According to r2SCAN meta-GGA, Sc4Cu2AuAl (R-3m) has a plasma frequency of 3.62 eV, a vF,rms of 3.87 ×10⁵ m/s, a figure of merit ρ0λ of 15.4 ×10⁻¹⁶ Ω m², a lowest plasma frequency ωp of 3.14 eV, a plasma frequency along the direction where it is highest of 3.84 eV and a product of resistivity and electron mean free path along the most favourable axis of 13.9 ×10⁻¹⁶ Ω m².

According to r2SCAN meta-GGA, Ba2PaVO6 (Fm-3m, cubic) has a VB1–VB2 splitting in the spin channel of the VBM of 0.00 eV.